1. rhombohedral RbNdO2(0001) on top of rhombohedral Sb2Te3(0001): r²SCAN+rVV10 W_sep 0.28 J m-2, shortest interatomic distance across the interface 3.72 Å, interface dipole (ID) -2.39 eV
2. orthorhombic CaTi2O4(001) on top of cubic VH2(111): r²SCAN+rVV10 W_sep 1.44 J m-2, shortest interatomic distance across the interface 1.91 Å, work function difference (CaTi2O4 minus VH2) -1.68 eV
3. P4/nmm LaOF(100) on F-43m ZnTe(100): r²SCAN+rVV10 W_sep 0.81 J m-2, shortest interatomic distance across the interface 1.92 Å, interface dipole (ID) -2.11 eV
4. orthorhombic Ag3Sn(001) on top of orthorhombic ScGe2(001): r²SCAN+rVV10 W_sep 1.62 J m-2, shortest interatomic distance across the interface 2.62 Å, work function difference (Ag3Sn minus ScGe2) 0.11 eV